rev-vdW-DF2 predicts that Rh(acac)(CO)₂(ads) on Rh(100) (acac: acetylacetonate) has a shortest bond from adsorbate Rh to surface Rh of 2.69 Å, a shortest bond from adsorbate C to surface Rh of 1.95 Å, a shortest bond from adsorbate O to surface Rh of 2.07 Å, a longest C-C bond length within the adsorbate of 1.51 Å, a Rh-O bond length within the adsorbate of 2.21 Å and a longest C-O bond length within the adsorbate of 1.36 Å.